First-principles data

Formula	Space group	Case	Functional	Remark	Result
additional O atom in a-Ta50C25N25	-	mean over cells, most stable site half filled in equilibrium with ideal triplet O2 gas	PBEsol on rescaled r2SCAN geometries	not checked against measurements; a most stable site has a host atom moved to another place, and a lower one may have been missed; a learned potential made the glass	log10 of the gas pressure in bar (25 °C) -125.1; log10 of the gas pressure in bar (100 °C) -98.0; log10 of the gas pressure in bar (400 °C) -50.1
zinc blende indium(III) phosphide	F-43m, No. 216	P on the In site, charge +1, Td symmetry, local vibrational mode: the highest of 4, mostly of atoms other than the defect's P, 2-fold degenerate, in a phonon gap	r2SCAN meta-GGA	its lab check passed, but had no case like this; the structure changed as it relaxed; the cell may be too small	harmonic wavenumber 285 cm-1; harmonic wavenumber (64-site cell, one k-point) 282 cm-1
P on Si's site with added H near the interface of nitrided SiO2 on the polar faces of 4H-SiC	-	5.8 Å into the 4H-SiC from interface 1, the Si face, (0001), of 4H-SiC against nitrided SiO2	HISS	one site in one model; a metastable level in HSE06; the same calculation in HSE06 missed its lab check	transition level above valence band of 4H-SiC (+1/0) 1.51 eV
a-InGaZnO (In:Ga:Zn = 4:2:3)	-	Zn atom (neighbours O at 1.92, 2.01 and 2.14 Å; nearest metal Zn at 2.68 Å; 3.04 Å from the defect) with the most spin in its sphere at an O vacancy holding one H (charge 0; as H on metal; the missing O was bonded to 3 In; nearest metals In at 2.0 Å, In at 2.0 Å, In at 2.3 Å, Zn at 2.8 Å and Zn at 3.0 Å)	HSE06 on r2SCAN geometries	a learned potential made the glass; it may ionize in a larger cell; this form is never the stable one in HSE06	net s spin on the atom (in its PAW sphere) 0.118 electrons; net p spin on the atom (in its PAW sphere) 0.065 electrons; net d spin on the atom (in its PAW sphere) -0.004 electrons
clean Nb(110)	-	reaction N2H4 → NHNH2* + H* (dissociative adsorption), 1.23 nm² cell	transition-state theory on r2SCAN+rVV10	this method missed its lab check on barriers	log10 of the rate constant of crossing the barrier in s⁻¹ (from the adsorbed state, 100 °C) 9.7; log10 of the rate constant of crossing the barrier in s⁻¹ (from the adsorbed state, 200 °C) 10.2; log10 of the rate constant of crossing the barrier in s⁻¹ (from the adsorbed state, 300 °C) 10.6; log10 of the rate constant of crossing the barrier in s⁻¹ (from the adsorbed state, 400 °C) 10.9
bare β-Si3N4 (10-10) surface	-	surface Si atom (bonded to 3 N, and to Cl of the adsorbate; 0.4 Å above the adsorbate-free surface's top heavy atom; one of 2 alike) beside intact adsorbed HfCl4, coverage 0.76 per nm²	r2SCAN+rVV10	partly dissociated, with a bond stretched by over 18%; at best metastable, as a reacted form is lower	shortest bond length Si-N 1.67 Å; longest bond length Si-N 1.77 Å; bond length Si-Cl (to the adsorbate) 2.13 Å
hydroxylated α-cristobalite SiO2(101) (single silanols, 4.9 OH/nm²)	-	band of the umbrella of CH3 bonded to O (3 modes per cell) at the reacting site before the step O-Hf(OMe)3* → O-HfH(OMe)2* + H2C=O (earlier: Hf(OMe)4 monomer binds at O-H and loses OMe as MeOH), 1.6 nm² cell	DFT (PBEsol)	not checked against measurements	infrared intensity (per cell, field normal to the surface) 0.3 km/mol
wurtzite aluminum nitride	P6_3mc, No. 186	complex formed by a Be-on-Al substitution and a S-on-N substitution, charge 0, atom: S with 1 Be at 2.12 Å and 3 Al at 2.20 to 2.24 Å, part of the defect	r2SCAN meta-GGA	-	Bader charge of S (ground state) -1.67 e